Calculated properties

Formula & Space group & Case & Theory & Remark & Result \\
\hline
β-Ga2O3 & C2/m & tungsten substituting for gallium, 4i site at (0.34, 0, 0.19) & HSE06 hybrid DFT & - & emission width at 300 K (electron capture at charge +3) 0.73 eV \\
TlAlGeS3 & P21/m & manganese substituting for germanium & r²SCAN with HSE06 band edges & further charges may be stable & emission width at 300 K (hole capture at charge -2) 0.32 eV \\
Rb2PtCl6 & Fm-3m & sulfur substituting for chlorine & r²SCAN+rVV10 with HSE06 band edges & - & emission width at 300 K (hole capture at charge -1) 0.36 eV \\
HgZnSe2 & Pna21 & chromium substituting for zinc & r²SCAN+rVV10 with HSE06 band edges & - & emission width at 300 K (hole capture at charge 0) 0.26 eV \\
BaLa2Sc2O7 & P42/mnm & oxygen vacancy, Wyckoff 8j, x = 0.3, y = 0.3, z = 0.29 & r²SCAN with HSE06 band edges & further charges may be stable & emission width at 300 K (hole capture at charge +1) 0.56 eV \\
antifluorite Na2Se & Fm-3m & praseodymium substituting for sodium & r²SCAN+rVV10 with HSE06 band edges & further charges may be stable & emission width at 300 K (hole capture at charge +1) 0.36 eV \\
La2O2(O2) & C2/m & Cl on O's site, site 4i at 0.43 0 0.57 & r²SCAN with HSE06 band edges & - & emission width at 300 K (electron capture at charge 0) 0.71 eV \\
BPS4 & I222 & silicon substituting for boron & r²SCAN+rVV10 with HSE06 band edges & - & emission width at 300 K (hole capture at charge 0) 0.62 eV \\